First-principles data

monoclinic AlAs<sub>2</sub>B<sub>3</sub>N<sub>2</sub> (Cm) | HSE (remark: without LO-TO splitting) | top optical phonon 924 cm⁻¹